Computed values

PBE run on Pa2Au (space group R-3m) finished: mass density = 15.43 g/cc, ΔE vs. competing phases = 167 meV atom⁻¹, cohesive energy per atom = 5.74 eV/atom, DOS(E_F) = 1.97 per eV per atom
r2SCAN+U run on CaCrF4 (space group Fddd) finished: average volume per atom = 13.0 Å3/atom
r2SCAN run on CsVTeO6 (space group Ima2) finished: magnetization M = 0.00 μB per atom
r2SCAN+rVV10 run on K3OsN3 (space group R-3c) finished: average volume per atom = 21.8 Å3/atom
r2SCAN+rVV10 run on Th2(CN2)N2 (space group P-1) finished: incompressibility = 131 GPa
PBE run on barium hexafluorozirconate (space group R-3) finished: magnetization M = 0.00 μB per atom
r2SCAN run on LiMo4S8 (space group P-6m2) finished: average volume per atom = 19.2 Å3/atom
an optimally tuned hybrid run on rocksalt sodium fluoride finished: calculated band gap = 12.57 eV; vs experiment: band gap 11.0 eV